Crystal, Symmetry, Functional, N(E) within ~0.2 eV of E_F [states/eV per atom]
hexagonal Zr6RuIn2, P-62m, WC, 1.180